crystal, space group, case, method, remark, result
CdPbSSe, "R3m, No. 160", "(11-20) surface, film thickness 4.1 Å", DFT-PBE, -, computed minimum vertical band gap 2.275 eV
Ti5ZrN6, "C2/m, No. 12", "(1 0 0) surface, film thickness 19.2 Å", WC, -, mean density of states in a window of roughly ±0.2 eV centred on EF 0.436 states/eV per atom
ordered Hf0.75Ti0.25O2, "I-42m, No. 121", "neutral H in an interstitial position (H_{i}), 24-atom supercell, referenced to the pure elements", TPSS, doubtful: it includes the strain energy of another functional's geometry, ΔEf 2.3 eV
chromium thiobromide, "Pmmn, No. 59", "2D sheet, 1L nanosheet", DFT-HSE06, -, ionization potential (IP) 7.0 eV
GeSi3, Imm2, "(010) surface, 19.2 Å film, hydrogen-capped", DFT-PBEsol, -, E_surf with the bulk solid and H2 molecules as reference states 0.241 J/m²
2H-molybdenum(IV) telluride, "P63/mmc, No. 194", "neutral vacancy on the Te sublattice (VTe), 24 atoms/cell", rev-vdW-DF2, -, average nearest-neighbor outward relaxation at the defect site -0.080 Å; maximum host-atom displacement 0.099 Å
Co6Pd, C2/m, "(100) surface, 3.9 Å film", PET-OMat-S (machine-learned potential), -, surface energy per unit area 2.6 J/m²
Tl3SbS4, "I-43m, No. 217", -, HSE06@PBE, -, computed electronic band gap 2.2 eV